Calculated properties

formula & case & functional & remark & E_a (relative to the adsorbed state) [eV] & E_TS relative to separated reactants [eV] & E_a,rev (from adsorbed products) [eV] \\
\hline
otherwise bare InSb(110) & reaction AsH3(g) + CH3* → AsH2* + CH4(g) (exchange with a surface group; the molecule's H atom bonds to the surface group's C atom, and the rest of the molecule stays on the surface) at a surface In atom, next to an H-covered Sb atom, in-plane cell area 1.80 nm² & RPBE//r2SCAN+rVV10 & not checked against measurements & 1.07 & 1.06 & 1.78 \\